DFT results

Within r2SCAN+rVV10, Sb1 Sc4 Te4 (#87) is found to have a specific surface energy of the easiest face in its most favourable termination of 0.46 J/m^2 and a work function of the most stable termination of the lowest-energy surface of 4.00 eV.

Within r2SCAN, Y2Fe3Al (R-3m) is found to have a specific surface energy of the easiest face in its most favourable termination of 1.23 J/m^2 and a work function of the most stable termination of the lowest-energy surface of 3.06 eV.

rock-salt LaTe was studied in r2SCAN+rVV10, where its specific surface energy of the easiest face in its most favourable termination equals 0.58 J/m^2 and its work function of the most stable termination of the lowest-energy surface equals 3.00 eV.

Within r2SCAN+rVV10, zinc-blende InAs (#216) is found to have a specific surface energy of the easiest face in its most favourable termination of 0.69 J/m^2.

Sc2AsTe (R-3m) was studied in r2SCAN, where its specific surface energy of the easiest face in its most favourable termination equals 0.59 J/m^2 and its work function of the most stable termination of the lowest-energy surface equals 3.47 eV.

Fe3InSn2 (P6/mmm) was studied in r2SCAN, where its specific surface energy of the easiest face in its most favourable termination equals 0.44 J/m^2 and its work function of the most stable termination of the lowest-energy surface equals 4.56 eV.

Within r2SCAN, Fe2 Sc6 Tl1 (#71) is found to have a specific surface energy of the easiest face in its most favourable termination of 1.21 J/m^2.

Within PBEsol, O2 Zr5 (#15) is found to have a specific surface energy of the easiest face in its most favourable termination of 1.93 J/m^2.

Sb1 Sc5 Te5 (#8) was studied in r2SCAN, where its specific surface energy of the easiest face in its most favourable termination equals 0.62 J/m^2 and its work function of the most stable termination of the lowest-energy surface equals 4.71 eV.

Within r2SCAN+rVV10, La2 Sn1 Zn5 (#63) is found to have a specific surface energy of the easiest face in its most favourable termination of 0.89 J/m^2.

Within r2SCAN, Hf1 Mo1 Tc2 (#225) is found to have a specific surface energy of the easiest face in its most favourable termination of 2.73 J/m^2 and a work function of the most stable termination of the lowest-energy surface of 4.44 eV.

Within r2SCAN, Ga2 Hf1 Rh1 (#63) is found to have a specific surface energy of the easiest face in its most favourable termination of 1.42 J/m^2.

Within r2SCAN, C1 N1 Y4 (#74) is found to have a specific surface energy of the easiest face in its most favourable termination of 1.08 J/m^2 and a work function of the most stable termination of the lowest-energy surface of 3.84 eV.

Within r2SCAN+rVV10, C4 Nb1 U3 (#221) is found to have a specific surface energy of the easiest face in its most favourable termination of 1.91 J/m^2 and a work function of the most stable termination of the lowest-energy surface of 2.20 eV.

Within r2SCAN, Ge4 Zr5 (#92) is found to have a specific surface energy of the easiest face in its most favourable termination of 1.58 J/m^2 and a work function of the most stable termination of the lowest-energy surface of 3.73 eV.

Within r2SCAN, N4 O2 Ti9 (#12) is found to have a specific surface energy of the easiest face in its most favourable termination of 1.61 J/m^2 and a work function of the most stable termination of the lowest-energy surface of 2.77 eV.

Within r2SCAN+rVV10, B2 Os1 Sc1 (#62) is found to have a specific surface energy of the easiest face in its most favourable termination of 2.58 J/m^2.

Within r2SCAN, rock-salt ScSe is found to have a specific surface energy of the easiest face in its most favourable termination of 0.42 J/m^2 and a work function of the most stable termination of the lowest-energy surface of 3.08 eV.

Al15 Ca2 Sr2 (#166) was studied in r2SCAN, where its specific surface energy of the easiest face in its most favourable termination equals 0.56 J/m^2.

La3 Ni2 Sn3 (#63) was studied in r2SCAN, where its specific surface energy of the easiest face in its most favourable termination equals 0.67 J/m^2 and its work function of the most stable termination of the lowest-energy surface equals 2.56 eV.

Ba1 Nb1 O6 Sr1 Zr1 (#216) was studied in r2SCAN, where its specific surface energy of the easiest face in its most favourable termination equals 0.53 J/m^2 and its work function of the most stable termination of the lowest-energy surface equals 1.01 eV.

Within r2SCAN, hexagonal ZrO is found to have a specific surface energy of the easiest face in its most favourable termination of 1.68 J/m^2 and a work function of the most stable termination of the lowest-energy surface of 3.14 eV.

Ba1 Cd4 Th1 (#191) was studied in r2SCAN, where its specific surface energy of the easiest face in its most favourable termination equals 0.44 J/m^2.

Within r2SCAN, Ga9 La11 Rh4 (#65) is found to have a specific surface energy of the easiest face in its most favourable termination of 0.68 J/m^2.

Zr4Ga3Ge (Pmma) was studied in r2SCAN, where its specific surface energy of the easiest face in its most favourable termination equals 1.24 J/m^2 and its work function of the most stable termination of the lowest-energy surface equals 4.51 eV.

Ge1 O1 Zr3 (#63) was studied in r2SCAN, where its specific surface energy of the easiest face in its most favourable termination equals 1.42 J/m^2 and its work function of the most stable termination of the lowest-energy surface equals 3.67 eV.

Within r2SCAN, O2 Sc1 Y1 (#166) is found to have a specific surface energy of the easiest face in its most favourable termination of 0.91 J/m^2 and a work function of the most stable termination of the lowest-energy surface of 2.34 eV.

Within r2SCAN, UFeRh2 (P4/mmm) is found to have a specific surface energy of the easiest face in its most favourable termination of 1.59 J/m^2 and a work function of the most stable termination of the lowest-energy surface of 3.76 eV.

Within r2SCAN, Sc2BiS (R-3m) is found to have a specific surface energy of the easiest face in its most favourable termination of 0.46 J/m^2 and a work function of the most stable termination of the lowest-energy surface of 3.61 eV.

In1 Ru1 Sc2 (#123) was studied in r2SCAN, where its specific surface energy of the easiest face in its most favourable termination equals 1.12 J/m^2.

Within r2SCAN+rVV10, Ru1 Si1 Ta1 (#46) is found to have a specific surface energy of the easiest face in its most favourable termination of 2.60 J/m^2.

As4 Cd1 Ge1 In2 (#82) was studied in r2SCAN+rVV10, where its specific surface energy of the easiest face in its most favourable termination equals 0.72 J/m^2.